Formula	Space group	System	Theory	Surface formation energy [J/m²]
Co2 La1 Ru1(112̄0)	R3m	4.1 Å film	DFT (r2SCAN)	1.66